Computed values

We ran DFT-LDA on Pt and found that its spin moment per Pt atom is 0.00 μ_B.